Calculated properties

According to r2SCAN+rVV10, C₉H₁₄F₆N₃P (P1̄) has a conduction-band effective mass at 26° from [101̄] of 1.3 m₀, a conduction-band effective mass at 19° from [11̄1] of 3.2 m₀ and a conduction-band effective mass at 12° from [110] of 4.7 m₀.
According to HSE06, KTlTe₅ (Cm) has a calculated direct band gap of 0.72 eV, a calculated E_gap with SO coupling of 0.29 eV and a calculated minimum direct band gap with spin-orbit coupling of 0.68 eV.